| Formula | Space group | Functional | Volume [Å³ per atom] |
|---|---|---|---|
| Hf2TiVO8 | Cmm2 | GGA-PBEsol | 11.2 |
| Cd3SSe2 | P3m1 | Stillinger-Weber (force field) | 26.7 |